rutile vanadium(IV) oxide [P4_2/mnm], ferromagnetic; DFT-PBE; net magnetic moment 0.33 μB per atom
AlBi2FeO6 [C2/m]; DFT-PBEsol; net magnetic moment 0.23 μB per atom
FeCo2Pt [Pmm2], uniaxial strain ∥ [010]: +2.4%, transverse dimensions constant; DFT-PBEsol; net magnetic moment 1.58 μB per atom
VS2 (vanadium(IV) sulfide), atomically thin sheet; DFT-PBE; net magnetic moment 0.32 μB per atom
MnFeNi6 [P4/mmm], +2.4% equibiaxial strain in (110); PW91; net magnetic moment 1.24 μB per atom
MgFeO2 [C2/m]; r2SCAN+rVV10 (remark: not the ground state); net magnetic moment 0.00 μB per atom
MgNiTi2O6 [R3], +2% biaxial strain in the (0001) plane, other dimensions held; DFT-PBEsol; net magnetic moment 0.20 μB per atom
CoCuIn2 [P-6m2]; DFT-PBEsol; net magnetic moment 0.21 μB per atom
SrNiMnAs2 [I-4m2]; LAK (remark: doubtful); net magnetic moment 0.60 μB per atom
MnMgSSe, atomically thin sheet, constrained to the MnFeSSe lattice; DFT-PBEsol; net magnetic moment 1.09 μB per atom
CaMnO3 [Pm-3m], at 5 GPa; DFT-r2SCAN; net magnetic moment 0.00 μB per atom
TiVO4 [I-4m2]; PW91; net magnetic moment 0.17 μB per atom